Simulation summary

Formula & System & Functional & Remark & Charge-state +1 relaxation volume, Fermi level pinned to the valence band edge [Å3] & Trace of the relaxation volume tensor for q = +1, E$_F$ at the CBM [Å3] \\
\hline
m-hafnium oxide & Sn-on-Hf substitution next to a Lu-on-Hf substitution (SnHf–LuHf), minimum-energy configuration at every charge state & DD-r2SCAN & not checked against measurements & 7.9 & 9.2 \\